1. restructured form of amorphous SiO$_2$ with F, one impact of a neutral 25 eV Kr atom, incidence along the surface normal, impact parameter 0.56 Å with respect to F at 1.4 Å depth and 0.92 Å with respect to Si at 2.3 Å depth, surface temperature 0 K, depth counted downward from the top host atom: r2SCAN molecular dynamics (remark: one trajectory, not a mean; a learned potential made the glass) nearest-neighbor distance of the projectile at t = 78.2 fs 2.40 Å, nearest-neighbor distance of the projectile at t = 144.3 fs 2.40 Å, nearest-neighbor distance of the projectile at t = 257.7 fs 2.94 Å, nearest-neighbor distance of the projectile at t = 350.1 fs 3.43 Å, nearest-neighbor distance of the projectile at t = 410.1 fs 3.58 Å
2. chlorine-terminated silicon (100) in the 2×1 reconstruction (one Cl at each end of every dimer), one impact of a neutral 25 eV Ne atom, θ = 0°, impact point 0.1 Å from the uppermost Si atom, impact parameter 0.75 Å to an Cl at +1.9 Å and 0.10 Å to an Si at 0 Å relative to the top, T$_s$ = 0 K, depth positive below the highest host atom, negative above: r2SCAN molecular dynamics (remark: one trajectory, not a mean) nearest-neighbor distance of the projectile at t = 0.8 fs 3.21 Å, nearest-neighbor distance of the projectile at t = 5 fs 2.59 Å, nearest-neighbor distance of the projectile at t = 9.3 fs 1.98 Å, nearest-neighbor distance of the projectile at t = 13.9 fs 1.48 Å, nearest-neighbor distance of the projectile at t = 16.3 fs 1.40 Å, nearest-neighbor distance of the projectile at t = 20.5 fs 1.65 Å
3. bare Mo(110), one impact of a neutral 25 eV Xe atom, incident along the normal, aimed at a point 0.1 Å from the highest Mo atom, on a line that passes 0.10 Å from Mo at the top and 1.47 Å from Mo 2.1 Å below the top, slab at 0 K, depths below the host's highest atom, negative above it: r2SCAN molecular dynamics (remark: one trajectory, not a mean) nearest-neighbor distance of the projectile at t = 84.9 fs 3.02 Å, nearest-neighbor distance of the projectile at t = 128.6 fs 3.06 Å, nearest-neighbor distance of the projectile at t = 211.8 fs 3.19 Å, nearest-neighbor distance of the projectile at t = 294.2 fs 2.69 Å, nearest-neighbor distance of the projectile at t = 358.3 fs 2.93 Å, nearest-neighbor distance of the projectile at t = 407.1 fs 4.31 Å
4. Si$_{0.5}$Ge$_{0.5}$(100)-2×1 passivated with one hydrogen atom per dimer atom, one impact of a neutral 25 eV Ar atom, θ = 0°, impact point 0.1 Å from the uppermost Si atom, impact parameter 0.50 Å to an H at +1.4 Å and 0.10 Å to an Si at 0 Å relative to the top, T$_s$ = 0 K, depth positive below the highest host atom, negative above: r2SCAN molecular dynamics (remark: one trajectory, not a mean) nearest-neighbor distance of the projectile at t = 1.2 fs 2.98 Å, nearest-neighbor distance of the projectile at t = 7.1 fs 2.37 Å, nearest-neighbor distance of the projectile at t = 13.1 fs 1.84 Å, nearest-neighbor distance of the projectile at t = 18.9 fs 1.75 Å, nearest-neighbor distance of the projectile at t = 25.5 fs 1.92 Å, nearest-neighbor distance of the projectile at t = 32.5 fs 1.59 Å
5. W(100) without adsorbates, one impact of a neutral 25 eV He atom, normal incidence, impact parameters 0.90 Å to top-layer W and 1.31 Å to W at depth 1.5 Å, slab at 0 K, depth measured from the topmost host atom, positive inward: r2SCAN molecular dynamics (remark: one trajectory, not a mean) nearest-neighbor distance of the projectile at t = 0.4 fs 3.49 Å, nearest-neighbor distance of the projectile at t = 2.2 fs 2.87 Å, nearest-neighbor distance of the projectile at t = 4.1 fs 2.26 Å, nearest-neighbor distance of the projectile at t = 6 fs 1.68 Å, nearest-neighbor distance of the projectile at t = 8.1 fs 1.21 Å, nearest-neighbor distance of the projectile at t = 10.5 fs 1.35 Å
6. (0001) surface of β-Si$_3$N$_4$ bearing 6.0 Si-H and 6.0 NH per nm², one impact of a neutral 25 eV Ar atom, 0° off-normal, 0 K slab, initial line of flight 0.10 Å from H (0.6 Å above z = 0) and 0.53 Å from N (0.2 Å below), depth z positive into the slab from the outermost host atom: r2SCAN molecular dynamics (remark: one trajectory, not a mean) nearest-neighbor distance of the projectile at t = 42.2 fs 2.50 Å, nearest-neighbor distance of the projectile at t = 63.5 fs 2.20 Å, nearest-neighbor distance of the projectile at t = 101.6 fs 2.23 Å, nearest-neighbor distance of the projectile at t = 130.4 fs 2.28 Å, nearest-neighbor distance of the projectile at t = 143.7 fs 2.40 Å, nearest-neighbor distance of the projectile at t = 170.3 fs 3.24 Å
7. monoclinic HfO$_2$(-111) after fluorination to a coverage of 18.3 F/nm², one impact of a neutral 25 eV He atom, 0° off-normal, 0 K slab, initial line of flight 1.14 Å from F (1.0 Å above z = 0) and 1.30 Å from Hf (0.5 Å below), depth z positive into the slab from the outermost host atom: r2SCAN molecular dynamics (remark: one trajectory, not a mean) nearest-neighbor distance of the projectile at t = 0.4 fs 2.79 Å, nearest-neighbor distance of the projectile at t = 2.2 fs 2.21 Å, nearest-neighbor distance of the projectile at t = 4.1 fs 1.69 Å, nearest-neighbor distance of the projectile at t = 6.1 fs 1.32 Å, nearest-neighbor distance of the projectile at t = 8.1 fs 1.35 Å, nearest-neighbor distance of the projectile at t = 10.2 fs 1.69 Å
8. bare a-Al$_2$O$_3$ surface, one impact of a neutral 25 eV H atom, θ = 0°, aim point 0.1 Å from the topmost Al, impact parameter 0.10 Å to an Al 0.5 Å below the top and 1.69 Å to an O at the top, T = 0 K, depth positive below the host's top atom, negative above: r2SCAN molecular dynamics (remark: one trajectory, not a mean; a learned potential made the glass) nearest-neighbor distance of the projectile at t = 0.1 fs 3.15 Å, nearest-neighbor distance of the projectile at t = 1 fs 2.52 Å, nearest-neighbor distance of the projectile at t = 1.9 fs 1.89 Å, nearest-neighbor distance of the projectile at t = 2.9 fs 1.27 Å, nearest-neighbor distance of the projectile at t = 4.1 fs 0.69 Å, nearest-neighbor distance of the projectile at t = 4.5 fs 0.74 Å